Computed values

Task: estimate the r2SCAN meta-GGA result for the (10-11) surface of Co5 Ge3 [#193] (5.6 Å film).
Answer: magnetic moment 0.96 μB per atom

Task: estimate the DFT (PBEsol) result for the (110) surface of Al2 Ti1 V1 [#123] (3.8 Å film).
Answer: magnetic moment 0.17 μB per atom

Task: estimate the DFT (PBEsol) result for a (100) film of Ir3Co (about 8 Å thick, with Fe for the outermost Co) (remark: doubtful: the run may have ended in a false, metastable or unconverged electronic or spin state).
Answer: magnetic moment 0.54 μB per atom

Q: What does r2SCAN meta-GGA give for Fe2 Ir1 Rh6 [#12]?
A: The magnetic moment is 0.79 μB per atom.